First-principles data

r2SCAN+D3(BJ)-ATM run on Cd2ZnSSe2 (space group P3m1, #156), neutral interstitial H atom, vs. pure elements, 36 atoms/cell finished: energy of formation = 2.27 eV
PBEsol run on CrAs2 (space group Pnn2, #34), neutral Cr on the As site, 36 atoms per supercell finished: mean radial shift ⟨Δr⟩ of the defect's first neighbours (negative if inward) = -0.125 angstrom, displacement d_max of the most displaced host atom = 0.267 angstrom
r²SCAN run on Ti3MoCo2Si3 (space group Amm2, #38) finished: unit cell dimension a = 3.445 angstrom, lattice parameter b = 10.77 angstrom, lattice parameter c = 6.540 angstrom, volumetric mass density = 6.045 g/cm³, average nearest-neighbor distance = 2.410 angstrom, average distance from Si to its 9 nearest neighbors = 2.507 angstrom
vdW-DF-cx run on GaSnTe (space group R-3m), sheet, 2 layers finished: WF = 4.41 eV
Stillinger-Weber (force field) run on CdHg2S2Se (space group Cmc21, #36) finished: bulk modulus B = 61 GPa
HSE06 run on Sc5Ga2Sn (space group Fmmm) finished: average DOS within approximately ±0.4 eV of the Fermi level = 0.618 states/eV per atom
HSE12s run on monazite EuPO4, neutral Eu self-interstitial, 24 atoms per supercell finished: cell spin magnetic moment = 33 μB, maximum site-projected spin moment = 6.818 μB
HSE06 run on PrTeCl (space group P4/nmm), Se substituting for Cl, 25% Se (remark: doubtful) finished: maximum site-projected spin moment = 1.914 μB
PBEsol run on Y2RuIn3 (space group P63/mmc, #194) finished: bulk modulus B = 94 GPa
HSE06 run on Ga2PSb (space group Cm), (010) surface, 6.1 Å film finished: ionization potential = 5.37 eV
r2SCAN+D3(BJ) run on Hf3S4Te2 (space group P3m1, #156), Zr at the Hf position (site 2 of 3), 1/12 substitution finished: average DOS within approximately ±0.4 eV of the Fermi level = 0.197 states/eV per atom
r2SCAN+D3(BJ)-ATM run on ScRh3C (space group Pm-3m), neutral O interstitial, 35-atom cell finished: theoretical gap between the highest occupied and lowest unoccupied levels = 0.000 eV
HSE06 run on TiMo3 (space group Fm-3m), (110) surface, 6.6 Å film finished: theoretical E_gap = 0.00 eV
LDA run on RaMoF6 (space group R-3m, #166), Cl at the F position, 1/18 substitution finished: cell spin magnetic moment = 6.001 μB, maximum site-projected spin moment = 1.691 μB
HSE06 run on elpasolite Rb2KNiF6, neutral Rb on the K site, 40 atoms per supercell finished: cell spin magnetic moment = 4 μB, maximum site-projected spin moment = 0.868 μB
LDA run on Cs2CuBrCl6 (space group I4/mmm, #139), (100) face, t_film = 7.5 Å (remark: doubtful: it includes the strain energy of another functional's geometry) finished: surface energy per unit area = 0.20 J/m2
TASK run on AuAsO4 (space group I-4, #82), (100) face, t_film = 9.0 Å finished: electron affinity χ = 6.00 eV
HSEsol run on Li6UO6 (space group R-3m), (10-11) surface, 5.2 Å film finished: theoretical E_gap = 4.15 eV
HSE06 run on NbWMo (space group I4mm, #107), (110) face, t_film = 11.2 Å (remark: doubtful: it includes the strain energy of another functional's geometry) finished: surface energy per unit area = 3.20 J/m2
PET-OMAD-S (machine-learned potential) run on InAlBP3 (space group P3m1, #156) (remark: without LO-TO splitting) finished: maximum zone-center phonon frequency (no LO-TO splitting) = 698 cm⁻¹
PET-OMat-S (machine-learned potential) run on MnFe2Ni3 (space group Amm2, #38) finished: Hill shear modulus = 68.16 GPa, modulus of elasticity (Hill average) = 168.3 GPa, isotropic Poisson ratio (VRH) = 0.235, polycrystalline longitudinal sound velocity = 4.842 km s⁻¹, isotropic aggregate VS = 2.850 km s⁻¹, Debye temperature ΘD from the average sound velocity = 419.0 K
HSE06 run on V4Rh4Co (space group I4/mmm, #139), (001) face, t_film = 3.6 Å finished: average DOS within approximately ±0.2 eV of the Fermi level = 0.909 states/eV per atom
LDA run on In3Ga4AsSb6 (space group Cm, #8), neutral In on the Sb site (site 3 of 6), vs. pure elements, 42 atoms/cell (remark: doubtful: it includes the strain energy of another functional's geometry) finished: energy of formation = 1.21 eV
SevenNet-0 (machine-learned potential) run on Sr2Nb2O7 (space group C2/m, #12), (110) face, t_film = 11.2 Å finished: surface energy per unit area = 0.50 J/m2